DFT results

disordered RuO$_{2}$/Ru(0001) with 3.8 OH nm⁻², a stand-in for ruthenium's native oxide, MoCl5 adsorbed on a full inhibitor layer of butanethiol (bound by BuSH + OH* → C4H9S* + H2O; 3.8 per nm²), less one molecule per cell,, 1.57 nm² cell
functional: transition-state theory on optB88-vdW//r²SCAN+rVV10
remark: not checked against measurements; it binds more strongly between the inhibitors; its electronic state is in doubt; one patch of a glass that a learned potential made; rates may be too high at low temperature; the adsorbed precursor is ionized, so this holds only at about one per cell; the reference layer relaxed to a lower form; with estimated vibrations
Arrhenius E$_{des}$ for intact molecular desorption at 400 °C: 1.09 eV
log10 of the molecular desorption rate constant in s⁻¹ at 250 °C: 6.3
log10 of the molecular desorption rate constant in s⁻¹ at 400 °C: 8.7
log10 of the molecular desorption rate constant in s⁻¹ at 550 °C: 10.2

bare Mo(110) surface, reaction [C4H9S]* + MoO2Br2 → Br* + [C4H9S]MoO2Br* at a full inhibitor layer of butanethiol (bound by BuSH → C4H9S* + ½ H2; 5.9 per nm²), 1.54 nm² cell, gas at 10 Pa
functional: transition-state theory on r²SCAN+rVV10
remark: not checked against measurements; from a constrained structure, not a true saddle; other bonds change too; the adsorbed precursor is ionized, so this holds only at about one per cell; the top may be a constrained point on the way into the layer; with estimated vibrations
log10 of the site-normalized net reaction rate in s⁻¹ at 250 °C, with competing channels neglected: -12.2
log10 of the site-normalized net reaction rate in s⁻¹ at 400 °C, with competing channels neglected: -9.7
log10 of the site-normalized net reaction rate in s⁻¹ at 550 °C, with competing channels neglected: -8.0

bare NiSi(010) slab cut from the Pnma cell with b as its shortest edge, reaction Ru(EtCp)2 → Ru(EtCp)* + EtCp* (Ru(EtCp)2 = bis(ethylcyclopentadienyl)ruthenium) at a full inhibitor layer of butanethiol (bound by BuSH → C4H9S* + H*; 4.4 per nm²), less one molecule per cell,, 1.13 nm² cell, gas at 10 Pa
functional: transition-state theory on rev-vdW-DF2//r²SCAN+rVV10
remark: not checked against measurements; from a constrained structure, not a true saddle; the final products' energy is unknown; the reference layer relaxed to a lower form; the slab has a lower form; with estimated vibrations
log10 of the site-normalized net reaction rate in s⁻¹ at 150 °C, with competing channels neglected: -47.4
log10 of the site-normalized net reaction rate in s⁻¹ at 250 °C, with competing channels neglected: -38.6
log10 of the site-normalized net reaction rate in s⁻¹ at 350 °C, with competing channels neglected: -32.6

bare Cu(111) surface, reaction [C4H10Si]H* + Ru(EtCp)2 → [C4H10Si]Ru(EtCp)* + EtCpH (Ru(EtCp)2 = bis(ethylcyclopentadienyl)ruthenium) at a full inhibitor layer of butylsilane (bound by SiH3(nBu) → SiC4H11* + ½ H2; 6.1 per nm²), 1.48 nm² cell, gas at 10 Pa
functional: transition-state theory on optB88-vdW//r²SCAN+rVV10
remark: not checked against measurements; from a constrained structure, not a true saddle; with estimated vibrations
log10 of the rate constant from the adsorbed state in s⁻¹ at 250 °C: -84.1

amorphous HfO2 with 6.7 OH per nm², methoxo(methyl)bis(methylcyclopentadienyl)hafnium adsorbed on a full inhibitor layer of ethanol (bound by EtOH + OH* → C2H5O* + H2O; 5.9 per nm²), 1.19 nm² cell
functional: optB88-vdW//r²SCAN+rVV10
remark: not checked against measurements; one patch of a glass that a learned potential made
molecular adsorption energy, E(surface + molecule) − E(surface) − E(molecule): -1.14 eV

bare W(110), reaction Hf(NEtMe)4 → C12H31HfN4* + H* (by C-H scission; Hf(NEtMe)4 = tetrakis(ethylmethylamido)hafnium) at a full inhibitor layer of aniline (bound by aniline → C6H6N* + ½ H2; 2.7 per nm²), 1.48 nm² cell
functional: rev-vdW-DF2//r²SCAN+rVV10
remark: not checked against measurements; a product has no bond to the surface, and might desorb
ΔE$_{rxn}$ (separated reactants → adsorbed products): -0.14 eV

amorphous SiO$_{2}$ film surface with an areal OH density of 4.1/nm², reaction O-H* + Si(NCO)4 → O-Si(NCO)3* + HNCO at a full inhibitor layer of (dimethylamino)trimethylsilane (bound by SiMe3(NMe2) + H* → SiC3H9* + C2H7N; 2.8 per nm²), 1.45 nm² cell
functional: ωB97M-V//r²SCAN+rVV10
remark: not checked against measurements; one patch of a glass that a learned potential made; the slab has a lower form
E$_{TS}$ relative to the separated reactants: 1.86 eV
activation barrier from the adsorbed state: 2.74 eV
shift of the transition-state energy by the inhibitor, inhibited less uninhibited surface, each at its best site: 1.49 eV
ΔE$_{rxn}$ (separated reactants → adsorbed products): -0.28 eV
ΔE$_{rxn}$ (separated reactants → separated products): 0.17 eV

amorphous Al$_{2}$O$_{3}$ film surface with an areal OH density of 7.2/nm², reaction O-[C10H23Si]* + MoO2Cl2 → O-MoOCl2(O[C10H23Si])* at a full inhibitor layer of (dimethylamino)dimethyl(octyl)silane (bound by SiMe2(nOct)(NMe2) + H* → SiC10H23* + C2H7N; 2.7 per nm²), less one molecule per cell,, 1.11 nm² cell, gas at 10 Pa
functional: transition-state theory on optB88-vdW//r²SCAN+rVV10
remark: not checked against measurements; one patch of a glass that a learned potential made; the product can fall back, so it assumes a further step that takes 1 s; the slab has a lower form; with estimated vibrations
log10 of the site-normalized net reaction rate in s⁻¹ at 250 °C, with competing channels neglected: -7.2
log10 of the site-normalized net reaction rate in s⁻¹ at 400 °C, with competing channels neglected: -8.9
log10 of the site-normalized net reaction rate in s⁻¹ at 550 °C, with competing channels neglected: -10.1

θ-TaN(0001) with a complete NH layer occupying the sites of the next N layer, reaction N-H* + Hf(NMe2)4 → N-Hf(NMe2)3* + HNMe2 (Hf(NMe2)4 = tetrakis(dimethylamido)hafnium), 0.89 nm² cell
functional: r²SCAN+rVV10
remark: its electronic state is in doubt
length of the new Hf-N bond in the product: 2.19 angstrom

a-TiO$_{2}$ with chemisorbed Mo(NtBu)2(NMe2) (OH: 4.1 nm⁻², bound through O, formed from Mo(NtBu)2(NMe2)2 + O-H* with HNMe2 released), H2 adsorbed, 1.46 nm² cell, gas at 10 Pa
functional: transition-state theory on optB88-vdW//r²SCAN+rVV10
remark: not checked against measurements; one patch of a glass that a learned potential made; the precursor's own reaction is doubtful
log10 θ$_{eq}$ of the intact molecule at 250 °C, neglecting reactions: -8.7

TiN(111) surface with 1 ML of NH at the lattice positions of the next N layer, reaction N-H* + MoF6 → N-MoF5* + HF, 0.93 nm² cell
functional: RPBE//r²SCAN+rVV10
remark: r2SCAN+rVV10 missed its lab check on barriers; crowded by its periodic images; the adsorbed molecule is an ion
activation barrier from the adsorbed state: 2.47 eV

hydroxylated monoclinic ZrO2(-111), with 4.5 bridging OH per nm², reaction O-H* + MoCl5 → O-MoCl4* + HCl at a full inhibitor layer of butanal (bound by butanal + H* → C4H9O*; 3.0 per nm²), less one molecule per cell,, 1.33 nm² cell, gas at 10 Pa
functional: transition-state theory on rev-vdW-DF2//r²SCAN+rVV10
remark: not checked against measurements; with estimated vibrations
log10 of the site-normalized net reaction rate in s⁻¹ at 250 °C, with competing channels neglected: 4.1
log10 of the site-normalized net reaction rate in s⁻¹ at 400 °C, with competing channels neglected: 3.8
log10 of the site-normalized net reaction rate in s⁻¹ at 550 °C, with competing channels neglected: 3.3

AlN(0001), with NH2 on three in four of the top Al atoms and NH3 on the rest, carrying the product of Mo(PhEt)2 → Mo(PhEt)* + PhEt, reaction Mo(PhEt)* + H2 → Mo(H2)* + PhEt (with the co-reactant's H-H bond parted), 1.00 nm² cell
functional: HSE06-D3(BJ)//r²SCAN+rVV10
remark: not checked against measurements; its electronic state is in doubt; the polar slab has an unscreened field; the precursor's own reaction is doubtful
ΔE$_{rxn}$ (separated reactants → separated products): 1.53 eV

hydroxylated wz-ZnO(0001) slab with a bridging OH surface density of 5.6 nm⁻², reaction O-[C3H9Si]* + MoCl5 → O-MoCl4* + [C3H9Si]Cl at a full inhibitor layer of (dimethylamino)trimethylsilane (bound by SiMe3(NMe2) + H* → SiC3H9* + C2H7N; 2.8 per nm²), 1.44 nm² cell
functional: rev-vdW-DF2//r²SCAN+rVV10
remark: not checked against measurements; a surface atom is drawn up, over an unknown barrier; may be too low, as electrons probably enter the slab's coarsely sampled conduction band; other bonds change too; the polar slab has an unscreened field; the top may be a constrained point on the way into the layer
E$_{TS}$ relative to the separated reactants: 1.29 eV

bare Ru(0001) surface, reaction [C4H11O3Si]H* + Hf(NMe2)4 → [C4H11O3Si]Hf(NMe2)3* + HNMe2 (Hf(NMe2)4 = tetrakis(dimethylamido)hafnium) at a full inhibitor layer of butyltrihydroxysilane (bound by Si(nBu)(OH)3 → SiC4H11O3* + ½ H2; 5.1 per nm²), 1.57 nm² cell, gas at 10 Pa
functional: transition-state theory on rev-vdW-DF2//r²SCAN+rVV10
remark: not checked against measurements; a product has no bond to the surface, and might desorb; an unconfirmed saddle; the separated products may be too high; with estimated vibrations
log10 of the site-normalized net reaction rate in s⁻¹ at 150 °C, with competing channels neglected: -19.8
log10 of the site-normalized net reaction rate in s⁻¹ at 250 °C, with competing channels neglected: -17.3
log10 of the site-normalized net reaction rate in s⁻¹ at 350 °C, with competing channels neglected: -15.6

bare Pt(111), reaction Ru(acac)3 → C15H20O6Ru* + H* (by C-H scission; Ru(acac)3 = tris(acetylacetonato)ruthenium), 1.67 nm² cell, gas at 10 Pa
functional: transition-state theory on r²SCAN+rVV10
remark: this method missed its lab check on sticking probabilities; its electronic state is in doubt; the adsorbed molecule has a nearly broken bond
activation energy of the reaction from the adsorbed state, from the local Arrhenius slope at 250 °C: 1.19 eV
log10 of the first-order pre-exponential factor for reaction of the adsorbed species in s⁻¹ at 250 °C: 11.8
log10 of the rate constant from the adsorbed state in s⁻¹ at 250 °C: 0.3

OH- and H-passivated Si(100)-(2×1) with one of each on every dimer and the OH groups lined up on a single side of the row, reaction Si-H* + MoCl5 → Si-Cl* + MoHCl4 at a full inhibitor layer of (dimethylamino)trimethylsilane (bound by SiMe3(NMe2) + H* → SiC3H9* + C2H7N; 3.4 per nm²), 1.18 nm² cell
functional: optB88-vdW//r²SCAN+rVV10
remark: not checked against measurements; from a constrained structure, not a true saddle
E$_{TS}$ relative to the separated reactants: 3.22 eV
activation barrier from the adsorbed state: 4.03 eV
shift of the transition-state energy by the inhibitor, inhibited less uninhibited surface, each at its best site: 3.64 eV

amorphous Si$_{3}$N$_{4}$ film surface with NH$_{2}$ and NH site densities of 4.3 and 4.3 nm⁻², respectively, bis(ethylcyclopentadienyl)manganese adsorbed, 1.16 nm² cell
functional: r²SCAN+rVV10
remark: crowded by its periodic images; includes a change of spin, on which the methods differ by about 1 eV; one patch of a glass that a learned potential made; the slab has a lower form
change in the cell's dipole moment on adsorption (positive if its positive end points outward): 0.00 e Å
zero-point vibrational energy correction to E$_{ads}$: 0.10 eV
harmonic adsorption entropy at 250 °C and 1 bar: -251 J/(mol K)

Si0.5Ge0.5(100)-(2×1), with one H on each dimer atom versus amorphous SiO2 with 4.1 OH per nm², initial uptake of SiCl4 with no inhibitor, precursor at 10 Pa
functional: transition-state theory on optB88-vdW//r²SCAN+rVV10 (no better than guessing on published processes)
remark: r2SCAN+rVV10 missed its lab check on sticking probabilities; first steps on ideal surfaces, not a film's selectivity; one patch of a glass that a learned potential made; the limits are for a further step that takes 1 s or no time; the reference surface relaxed to a lower form; the slab has a lower form; this approach missed its lab check on selectivity
lower limit of the log10 uptake rate ratio (H-terminated SiGe to SiO$_{2}$) at 400 °C: -4.7
lower limit of the log10 uptake rate ratio (H-terminated SiGe to SiO$_{2}$) at 500 °C: -4.0
lower limit of the log10 uptake rate ratio (H-terminated SiGe to SiO$_{2}$) at 600 °C: -3.4
upper bound on the difference in log10 uptake rate at 400 °C (H-terminated SiGe minus SiO$_{2}$): -2.7
upper bound on the difference in log10 uptake rate at 500 °C (H-terminated SiGe minus SiO$_{2}$): -2.2
upper bound on the difference in log10 uptake rate at 600 °C (H-terminated SiGe minus SiO$_{2}$): -1.9

bare C54-TiSi2(001), reaction C4H7O* + H2O → butanal + OH* at a full inhibitor layer of butanal (bound by butanal → C4H7O* + H*; 3.8 per nm²), 1.57 nm² cell, gas at 10 Pa
functional: transition-state theory on r²SCAN+rVV10
remark: this method missed its lab check on layers' densities and losses; the loss may only thin the layer; the saddle covers only part of the step; the slab has a lower form
log10 of the site-normalized net reaction rate in s⁻¹ at 150 °C, with competing channels neglected: -3.4
log10 of the site-normalized net reaction rate in s⁻¹ at 250 °C, with competing channels neglected: 0.6
log10 of the site-normalized net reaction rate in s⁻¹ at 350 °C, with competing channels neglected: 3.2
log10 of the site-normalized net reaction rate in s⁻¹ at 450 °C, with competing channels neglected: 3.7

W-terminated WC(0001), bare, tetrakis(ethylmethylamido)hafnium adsorbed, 0.88 nm² cell
functional: transition-state theory on r²SCAN+rVV10
remark: not checked against measurements; a lower, reacted state exists; crowded by its periodic images
Arrhenius E$_{des}$ for intact molecular desorption at 250 °C: 3.96 eV
log10 A (s⁻¹), molecular desorption, 250 °C: 24.3
log10 of the molecular desorption rate constant in s⁻¹ at 150 °C: -23.0
log10 of the molecular desorption rate constant in s⁻¹ at 250 °C: -13.9
log10 of the molecular desorption rate constant in s⁻¹ at 350 °C: -7.8
log10 of the molecular desorption rate constant in s⁻¹ at 450 °C: -3.4

wurtzite CoO(0001) with 5.7 bridging OH per nm² (a model of native cobalt oxide), tetrakis(dimethylamido)hafnium adsorbed on a full inhibitor layer of ethanol (bound by EtOH + OH* → C2H5O* + H2O; 5.7 per nm²), less one molecule per cell,, 1.40 nm² cell
functional: optB88-vdW//r²SCAN+rVV10
remark: not checked against measurements; this method nearly closes the oxide's gap
molecular adsorption energy, E(surface + molecule) − E(surface) − E(molecule): -0.85 eV